{"formula": "4H-carborundum", "sg": "No. 186", "case": "substitutional Re on the Si site (Re_{Si}), in its lowest form at each charge", "xc": "HSE06", "remark": "not checked against measurements", "lowest eigenvalue of the elastic dipole tensor in charge state +1, with the Fermi level at the VBM (positive for lattice expansion) [eV]": 3.8, "intermediate principal value of the force dipole tensor (elastic dipole, positive for dilation of the crystal) in the +1 charge state, E_F at the valence band top [eV]": 11.1, "elastic dipole tensor, max. principal value (q = +1, E_F at VBM, > 0 for expansion) [eV]": 11.1}
{"formula": "β-gallium sesquioxide", "case": "S–vacancy defect pair (S_{O}–V_{O}), in its lowest form at each charge", "xc": "HSE06", "remark": "not checked against measurements", "lowest principal elastic dipole moment at charge 0 (positive sign: defect expands the lattice) [eV]": 1.3, "P_2 (q = 0), elastic dipole tensor eigenvalue with P_1 ≤ P_2 ≤ P_3 (positive for expansion) [eV]": 7.7, "maximum eigenvalue of the elastic dipole tensor P_ij for q = 0 (positive = expansive) [eV]": 14.7}
{"formula": "α-aluminum(III) oxide", "sg": "No. 167", "case": "Mg–Y defect pair (Mg_{Al}–Y_{Al}), in its lowest form at each charge", "xc": "DD-r2SCAN", "remark": "the supercell may bias an open shell's anisotropy; not checked against measurements", "lowest eigenvalue of the elastic dipole tensor in charge state +1, with the Fermi level at the VBM (positive for lattice expansion) [eV]": 27.6, "intermediate principal value of the force dipole tensor (elastic dipole, positive for dilation of the crystal) in the +1 charge state, E_F at the valence band top [eV]": 32.8, "elastic dipole tensor, max. principal value (q = +1, E_F at VBM, > 0 for expansion) [eV]": 39.3}
{"formula": "rhombohedral lanthanum aluminium oxide", "case": "N–vacancy defect pair (N_{O}–V_{Al}), in its lowest form at each charge", "xc": "r2SCAN", "remark": "rough, as the host's stress is far from linear; the supercell may bias an open shell's anisotropy; not checked against measurements", "lowest eigenvalue of the elastic dipole tensor in charge state +1, with the Fermi level at the VBM (positive for lattice expansion) [eV]": 2.4, "intermediate principal value of the force dipole tensor (elastic dipole, positive for dilation of the crystal) in the +1 charge state, E_F at the valence band top [eV]": 4.3, "elastic dipole tensor, max. principal value (q = +1, E_F at VBM, > 0 for expansion) [eV]": 13.7}
{"formula": "aluminium nitride", "case": "C–C defect pair (C_{N}–C_{N}), in its lowest form at each charge", "xc": "r2SCAN", "remark": "not checked against measurements", "lowest eigenvalue of the elastic dipole tensor in charge state -1, with the Fermi level at the VBM (positive for lattice expansion) [eV]": -0.5, "intermediate principal value of the force dipole tensor (elastic dipole, positive for dilation of the crystal) in the -1 charge state, E_F at the valence band top [eV]": 16.2, "elastic dipole tensor, max. principal value (q = -1, E_F at VBM, > 0 for expansion) [eV]": 16.4}
{"formula": "HfO2", "sg": "Pca21", "case": "Si on Hf's site next to Ta on Hf's site, in its lowest form at each charge", "xc": "DD-r2SCAN", "remark": "the supercell may bias an open shell's anisotropy; not checked against measurements", "lowest eigenvalue of the elastic dipole tensor in charge state -2, with the Fermi level at the VBM (positive for lattice expansion) [eV]": 3.4, "intermediate principal value of the force dipole tensor (elastic dipole, positive for dilation of the crystal) in the -2 charge state, E_F at the valence band top [eV]": 8.8, "elastic dipole tensor, max. principal value (q = -2, E_F at VBM, > 0 for expansion) [eV]": 16.3}
{"formula": "α-quartz SiO2", "sg": "P3221", "case": "Hf on Si's site next to Zr on Si's site, in its lowest form at each charge", "xc": "r2SCAN", "remark": "the supercell may bias an open shell's anisotropy; depends on the cell's size; not checked against measurements", "lowest eigenvalue of the elastic dipole tensor in charge state +1, with the Fermi level at the VBM (positive for lattice expansion) [eV]": -3.2, "intermediate principal value of the force dipole tensor (elastic dipole, positive for dilation of the crystal) in the +1 charge state, E_F at the valence band top [eV]": 2.7, "elastic dipole tensor, max. principal value (q = +1, E_F at VBM, > 0 for expansion) [eV]": 13.7}
{"formula": "bixbyite In2O3", "sg": "Ia-3", "case": "Hf on In's site next to interstitial O, in its lowest form at each charge", "xc": "DD-r2SCAN", "remark": "not checked against measurements", "lowest eigenvalue of the elastic dipole tensor in charge state +1, with the Fermi level at the VBM (positive for lattice expansion) [eV]": 5.2, "intermediate principal value of the force dipole tensor (elastic dipole, positive for dilation of the crystal) in the +1 charge state, E_F at the valence band top [eV]": 6.7, "elastic dipole tensor, max. principal value (q = +1, E_F at VBM, > 0 for expansion) [eV]": 10.9}
{"formula": "monoclinic zirconium(IV) oxide", "sg": "No. 14", "case": "Ge–Si defect pair (Ge_{Zr}–Si_{Zr}), in its lowest form at each charge", "xc": "DD-r2SCAN", "remark": "the supercell may bias an open shell's anisotropy; not checked against measurements", "lowest eigenvalue of the elastic dipole tensor in charge state +1, with the Fermi level at the VBM (positive for lattice expansion) [eV]": -13.5, "intermediate principal value of the force dipole tensor (elastic dipole, positive for dilation of the crystal) in the +1 charge state, E_F at the valence band top [eV]": -9.2, "elastic dipole tensor, max. principal value (q = +1, E_F at VBM, > 0 for expansion) [eV]": 1.8}
{"formula": "gallium mononitride", "case": "In–Ga defect pair (In_{Ga}–Ga_{i}), in its lowest form at each charge", "xc": "DD-r2SCAN", "remark": "not checked against measurements", "lowest eigenvalue of the elastic dipole tensor in charge state +1, with the Fermi level at the VBM (positive for lattice expansion) [eV]": 23.3, "intermediate principal value of the force dipole tensor (elastic dipole, positive for dilation of the crystal) in the +1 charge state, E_F at the valence band top [eV]": 31.6, "elastic dipole tensor, max. principal value (q = +1, E_F at VBM, > 0 for expansion) [eV]": 47.6}
{"formula": "zinc-blende GaAs", "sg": "F-43m", "case": "As on Ga's site next to Te on As's site, in its lowest form at each charge", "xc": "HSE06", "lowest eigenvalue of the elastic dipole tensor in charge state +1, with the Fermi level at the VBM (positive for lattice expansion) [eV]": 5.5, "intermediate principal value of the force dipole tensor (elastic dipole, positive for dilation of the crystal) in the +1 charge state, E_F at the valence band top [eV]": 5.5, "elastic dipole tensor, max. principal value (q = +1, E_F at VBM, > 0 for expansion) [eV]": 10.0}
{"formula": "HfSiO4", "sg": "I41/amd", "case": "Al on Si's site next to interstitial H, in its lowest form at each charge", "xc": "DD-r2SCAN", "remark": "not checked against measurements", "lowest principal elastic dipole moment at charge 0 (positive sign: defect expands the lattice) [eV]": 4.3, "P_2 (q = 0), elastic dipole tensor eigenvalue with P_1 ≤ P_2 ≤ P_3 (positive for expansion) [eV]": 9.7, "maximum eigenvalue of the elastic dipole tensor P_ij for q = 0 (positive = expansive) [eV]": 13.3}